- α-Al2O3 in R-3c, Co on Al's site, charge +1, spin 1/2, about C3 symmetry, nucleus: Al with 6 O at 1.84 to 2.04 Å, 3.57 Å from the atom with the most spin, mean of 3 alike: HSE06 (remark: the isotropic part lacks core polarization) isotropic ²⁷Al hyperfine coupling a 1.63 MHz, axial ²⁷Al hyperfine coupling b (A∥ = a + 2b) 0.59 MHz
- 2H-AlN, H_{i}–Mg_{Al} pair, charge +1, spin 1/2, about Cs symmetry, nucleus: Al with 4 N at 1.87 to 1.91 Å, 1.91 Å from the atom with the most spin, mean of 2 alike: r2SCAN on HSE06 geometries (remark: the isotropic part lacks core polarization) isotropic ²⁷Al hyperfine coupling a -20.8 MHz, axial ²⁷Al hyperfine coupling b (A∥ = a + 2b) 0.54 MHz